Compound & Space group & Case & Method & Remark & Result \\
\hline
SrMg$_{2}$Pt (11$\bar{2}$0) surface & R3m, No. 160 & slab thickness = 13.8 Å & DFT (r2SCAN) & - & average nearest-neighbor distance 2.781 Å; film thickness measured between the outermost atomic centers 12.31 Å; minimum nearest-neighbour distance 2.588 Å \\
Sr8SiGe3O16 & P1 & - & DFT (r2SCAN) & - & formation energy per atom -2.9 eV atom⁻¹ \\
alpha-Sr$_{2}$CrO$_{4}$ & I4/mmm, No. 139 & - & DFT (LDA) & doubtful: it includes the strain energy of another functional's geometry & formation energy per atom -2.9 eV atom⁻¹ \\
Fe$_{2}$PtPdNi$_{2}$ (110) surface & P4/mmm, No. 123 & slab thickness = 5.6 Å & r2SCAN+rVV10 & - & surface energy σ 2.4 J/m2 \\
SbTe & P$\bar{3}$m1, No. 164 & $\mathrm{Sc_{Sb}}$ (site 1 of 3), 1 out of 18 & hybrid DFT (HSE06) & doubtful: it includes the strain energy of another functional's geometry & substitutional energy -3.3 eV \\
LiMnSb & P4/nmm & - & DFT (r2SCAN) & - & a 4.523 Å; unit cell dimension c 6.613 Å \\
GaBP$_{2}$ & Cmmm, No. 65 & - & Hartree-Fock & - & computed band-gap energy 6.6 eV \\
Os$_{2}$PO$_{5}$ & I4$_{1}$/amd, No. 141 & - & DFT (PBEsol) & - & formation energy per atom -0.9 eV atom⁻¹ \\
TiRuSi & Pnma, No. 62 & $\mathrm{Al_{Si}}$, 1 out of 8 & r2SCAN+rVV10 & - & N(E) within ~0.4 eV of E$_{F}$ 0.459 states/eV per atom \\
TbCuSb$_{2}$ (100) surface & P4/nmm, No. 129 & slab thickness = 4.3 Å & DFT (r2SCAN) & doubtful: the cell isn't fully relaxed & N(E) within ~0.2 eV of E$_{F}$ 0.816 states/eV per atom; spin polarisation of the electronic states near the Fermi level -62.75 %; largest on-site spin moment 5.875 μ_B \\
Ba$_{3}$Au$_{2}$Ge$_{4}$ & C2/m, No. 12 & neutral $\mathrm{He_{i}}$, 27-site supercell & r2SCAN+SOC & - & N(E) within ~0.4 eV of E$_{F}$ 0.438 states/eV per atom \\
Ir$_{5}$Rh$_{4}$ (001) surface & Immm, No. 71 & slab thickness = 11.4 Å & HISS & - & workfunction 5.8 eV \\
Ti$_{2}$Mo (001) surface & I4/mmm, No. 139 & slab thickness = 18.9 Å & DFT (LDA) & - & workfunction 3.7 eV \\
KBe$_{4}$As$_{3}$ & P4/mmm, No. 123 & neutral $\mathrm{V_{Be}}$, 32-atom host supercell, chemical potentials taken from the elemental phases & DFT (r2SCAN) & doubtful & defect formation enthalpy ΔH$_{f}$ 1.0 eV \\
IrPtNi$_{2}$Al$_{4}$ & C2/m, No. 12 & - & PET-OMat-S (machine-learned potential) & - & volume per atom 13 Å³ per atom \\
MgRh4Se8 & F-43m & (001) surface, 10.4 Å film & hybrid DFT (HSE06) & - & workfunction 5.9 eV \\
TiMoPd$_{6}$ & Pmm2, No. 25 & - & optB88-vdW & - & N(E) within ~0.4 eV of E$_{F}$ 0.684 states/eV per atom \\
NaBC (11$\bar{2}$0) surface & P6$_{3}$/mmc, No. 194 & slab thickness = 4.2 Å & optB88-vdW & - & ionization potential 3.1 eV \\
InCoSb & F$\bar{4}$3m, No. 216 & $\mathrm{Ir_{Co}}$, 1 out of 8 & DFT (PBEsol) & - & N(E) within ~0.4 eV of E$_{F}$ 0.684 states/eV per atom \\
Co$_{3}$Pd$_{2}$Ni$_{5}$ & Cm, No. 8 & neutral $\mathrm{V_{Pd}}$ (next to 2 Co, 6 Ni and 5 Pd), 30-atom host supercell, chemical potentials taken from the elemental phases & DFT (r2SCAN) & - & defect formation enthalpy ΔH$_{f}$ 1.5 eV \\
TaW2MoP4 & P-6m2 & (11-20) surface, 8.1 Å film & r2SCAN+SOC & - & computed band-gap energy 0.0 eV \\
Hf5Sn3 & P63/mcm & neutral Sn interstitial, 32-atom cell, Hf-rich & hybrid DFT (HSE06) & doubtful: it includes the strain energy of another functional's geometry & defect formation enthalpy ΔH$_{f}$ 1.2 eV \\
Sr$_{2}$Pd$_{4}$P$_{3}$ (100) surface & I$\bar{4}$m2, No. 119 & slab thickness = 8.4 Å & HLE17 & - & workfunction 4.0 eV \\
Ge$_{2}$SiN$_{4}$ & I$\bar{4}$2d, No. 122 & - & DFT (r2SCAN) & - & a 6.728 Å; unit cell dimension c 6.610 Å \\
Mg$_{2}$Y$_{3}$In (10$\bar{1}$0) surface & P$\bar{3}$m1, No. 164 & slab thickness = 9.1 Å & DFT (PBEsol) & - & workfunction 3.4 eV \\
LaPdGe$_{2}$ (001) surface & Cmcm, No. 63 & slab thickness = 8.8 Å & HISS & - & computed band-gap energy 0.0 eV \\
Ag$_{3}$ZnAl$_{6}$ (10$\bar{1}$0) surface & P$\bar{3}$m1, No. 164 & slab thickness = 10.2 Å & DFT (PBEsol) & - & workfunction 4.2 eV \\
LaNiSnSi & Cmcm & (001) surface, 8.6 Å film & DFT (PBEsol) & - & workfunction 3.9 eV \\
Cd$_{2}$SeTe & Cm, No. 8 & $\mathrm{As_{Te}}$ (site 3 of 4), doped with 12.5% arsenic & DFT (r2SCAN) & - & a 30.39 Å; b lattice parameter 4.419 Å; unit cell dimension c 7.750 Å; mean dopant-site bond length (CN = 4) 2.593 Å; volumetric strain based on volume per atom -1.592 % \\
ThFe2Ge2 & I4/mmm & - & hybrid DFT (HSE06) & - & N(E) within ~0.4 eV of E$_{F}$ 0.424 states/eV per atom \\
Sr$_{2}$HgPd$_{4}$Sb$_{3}$ & P$\bar{4}$m2, No. 115 & - & DFT (r2SCAN) & - & computed band-gap energy 0.0 eV \\
Hf$_{2}$RuAu$_{6}$ (001) surface & C2/m, No. 12 & slab thickness = 12.4 Å & r2SCAN+SOC & doubtful: it includes the strain energy of another functional's geometry & surface energy σ 1.5 J/m2 \\